CH3|Si4|CH3 with 5×10¹² electrons per cm² was studied in VASP (PBE, rigid bands), where its electric-field-induced change in E_g equals -37 meV, its V_gate equals 2.06 V and its capacitance-equivalent oxide thickness equals 1.83 nm.
H|Si3|NC at +1.5% strain with 16×10¹² electrons per cm² was studied in r²SCAN, where its electric-field-induced change in E_g equals -45 meV, its V_gate equals 2.09 V and its capacitance-equivalent oxide thickness equals 1.71 nm.